First-principles data

- InGaZnO4 (amorphous, low density, 5.53 g/cm³), Zn atom (bonded to 4 O; 3.04 Å from the defect) at interstitial H (charge -1; as a hydroxyl; nearest metals Ga at 2.4 Å, In at 2.6 Å, In at 2.8 Å, Ga at 2.8 Å and In at 2.8 Å): HSE06 on r²SCAN geometries (remark: such values missed their lab check; a learned potential made the glass; the structure isn't a minimum in HSE06; metals trap two of the electrons, and in HSE06 such forms are almost never as stable as charge +1; includes a lasting rearrangement of the glass) nuclear quadrupole coupling constant C_Q of ⁶⁷Zn -22.4 MHz
- gas-phase dissociative ionization e⁻ + GaMe(NH3) → GaMe⁺ + NH3 + 2 e⁻: r²SCAN-D4//ωB97X-D3(BJ) (remark: not checked against measurements) 0 K thermochemical limit for the reaction 8.08 eV
- a free-standing (111) film of 5 cation layers cut from cubic (fluorite, Fm-3m) CeO2, with 1 NH3 taken up on each face per 51 Å² cell: one-shot HSE06 on r²SCAN+rVV10 orbitals and geometries (remark: not checked against measurements; sensitive to the arrangement of H) ionisation potential shift relative to the clean slab (measured from the bulk valence band maximum, averaged over the two faces) -1.22 eV
- 4H-carborundum, substitutional Ga on the Si site complexed with a vacancy on the C sublattice, on the hexagonal site of Si and the quasi-cubic site of C, net spin 0 μB at charge +1 and 1 μB at charge 0: r²SCAN + one-dimensional multiphonon theory with HSE06 coupling (remark: other routes probably dominate; such values missed their lab check badly, and real capture can be far faster) hole trapping cross-section at 300 K, direct multiphonon mechanism, trap charge 0 before capture 5.3e-21 cm²
- HfO2 + 6.25 at.% Ti (cation basis), orthorhombic Pbca, antipolar, clamped to the polar phase's (001) plane at -3% biaxial strain, in its own lowest orientation, one quasi-random Hf30Ti2O64 cell: r2SCAN meta-GGA (remark: not checked against measurements) theoretical energy gap (counting any defect levels) 3.44 eV
- gaseous ZrI2, name: zirconium diiodide: CCSD(T)//ωB97X-D3(BJ) (remark: not checked against measurements) adiabatic IE 7.01 eV
- gas-phase dissociative ionization e⁻ + GeH(NMe2)2 → GeH(NMe2)⁺ + NMe2 + 2 e⁻: PBE0-D3(BJ)//ωB97X-D3(BJ) (remark: not checked against measurements) 0 K thermochemical limit for the reaction 9.50 eV
- initially clean Cu(100) after adsorption of 15.8 O atoms per nm², removal of one surface atom as CuO(g), 1.01 nm² cell: r²SCAN+rVV10 (remark: not checked against measurements; a rebuilt layer, which a real surface needn't reach; an upper bound; r2SCAN+rVV10's magnetism here may be an artefact) energy required for removal at the least strongly held site found, any ligands being taken from the surface 5.31 eV
- amorphous InGaZnO_x (In/Ga/Zn molar ratio 2/1/2), In atom (bonded to 6 O; 3.73 Å from the defect) at an O vacancy holding two H (charge 0; as two H on metals; the missing O was bonded to 2 In and 2 Zn; nearest metals In at 2.2 Å, In at 2.2 Å, Zn at 2.6 Å, Zn at 3.1 Å and In at 3.7 Å): HSE06 on r²SCAN geometries (remark: such values missed their lab check, which had only other elements; a learned potential made the glass) ¹¹⁵In nuclear quadrupole coupling constant (C_Q) -368 MHz
- gaseous Rh(NO), name: nitrosylrhodium: ωB97M-V without VV10//ωB97X-D3(BJ) (remark: not checked against measurements) isotropic static electronic polarizability 7.01 Å3
- sapphire (aluminium oxide), substitutional F on the O site complexed with substitutional Ga on the Al site, charge -1, atom: Al with 5 O at 1.81 to 1.99 Å and 1 F at 1.90 Å, 1.9 Å from the defect: r2SCAN meta-GGA ground-state q_Bader(Al) 2.52 e, Bader charge difference Δq of Al (defective minus pristine crystal) 0.00 e
- single tungsten adatom on tungsten (110) with antimony on a quarter of the top-layer lattice sites: r²SCAN+rVV10 (remark: this method missed its lab check on metal adatoms; the adatom is metastable, as it's lower once it enters or rearranges the surface; the adatom is partly embedded, or the surface buckles under it; the added element's arrangement is assumed) adsorption energy relative to the free atom (negative = bound) -5.692 eV